Formula	Symmetry	System	Theory	Result
BiSn₂InCu₄	Pmm2, no. 25	-	vdW-DF-cx	average DOS within approximately ±0.4 eV of the Fermi level 0.341 states/eV per atom
L12 Pd₃Fe	-	tungsten substituting for iron (W(Fe)), 1 in 8	GGA-PBEsol	average DOS within approximately ±0.4 eV of the Fermi level 1.033 states/eV per atom; DOS spin polarization near EF -45.52 %; total magnetization of the cell 30.66 Bohr magnetons; largest atomic spin magnetic moment 3.399 Bohr magnetons